Simulation summary

[DFT (PBEsol)] wurtzite MgTe, germanium-on-tellurium substitution, 1 in every 18 substituted: net spin magnetic moment per cell = 2 μ_B, maximum local spin moment = 0.655 μ_B
[PBEsol+SOC] Cu3Au-type SnPd3, rhenium-on-palladium substitution, 1 in every 24 substituted (remark: doubtful: the moment doesn't fit the electron count, so bands are partly filled on this k-mesh): net spin magnetic moment per cell = 2.361 μ_B, maximum local spin moment = 1.183 μ_B, largest magnitude of the atomic orbital moment μ_L = 0.197 μ_B
[DFT (PBEsol)] Mo2RuNiSi2 (space group R3m), neutral Si vacancy (10-fold site), 24-atom cell: density of states within about 0.4 eV of the Fermi energy = 0.835 states/eV per atom, net spin magnetic moment per cell = 0.000 μ_B, maximum local spin moment = 0.000 μ_B
[DFT-LDA] AlB2-type MgB2, yttrium-on-magnesium substitution, 1 in every 8 substituted (remark: doubtful: it includes the strain energy of another functional's geometry): substitution energy = -1.75 eV